DFT results

r2SCAN on r2SCAN+rVV10 geometries predicts that an unsupported 4-cation-layer ZrO2 (110) slab cleaved from the tetragonal P42/nmc phase (planes indexed in a 3.6 Å × 3.6 Å × 5.2 Å cell, no surface passivation, after symmetry-constrained in-plane cell relaxation, using pre-relaxation areas) (remark: not checked against measurements) has an energy of the crystal that it was cut from relative to the bulk monoclinic (P21/c) phase of 79.8 meV per cation.

HSE06 on r2SCAN+rVV10 geometries gives an unsupported 3-cation-layer HfO2 (101) slab cleaved from the tetragonal P42/nmc phase (hkl in the 3.6 × 3.6 × 5.2 Å cell setting, O → 2 F substitution at a coverage of 4 per 45 Å² on each surface) (remark: not checked against measurements) an energy of the crystal that it was cut from relative to the bulk monoclinic (P21/c) phase of 154.7 meV per cation.

LDA on r2SCAN+rVV10 geometries gives an unsupported (111) nanosheet comprising 8 cationic layers of orthorhombic Pca21-Hf0.5Zr0.5O2 (P ∥ c, alt. Hf/Zr planes, O swapped for 2 F on both sides, 4× per side per 45 Å²) (remark: not checked against measurements) an energy of the crystal that it was cut from relative to the bulk monoclinic (P21/c) phase of 43.3 meV per cation and a vacuum level at the polarization's positive face minus that at its negative face of -2.57 eV.